We ran RPBE on the Si DB (back-bond neighbors: 1 Ge, 1 O, 1 Si) near the SiO<sub>2</sub>/strained Si<sub>0.5</sub>Ge<sub>0.5</sub>(001) interface (in-plane lattice constant of Si) (0.7 Å into the Si0.5Ge0.5 from interface 2, total charge 0, reaction: Si• + H2O → Si-OH + H) (remark: one path at one site in one model; the released atom ends up bonded, not free; not checked against measurements) and found that its E<sub>TS</sub> − E<sub>IS</sub> is 0.15 eV.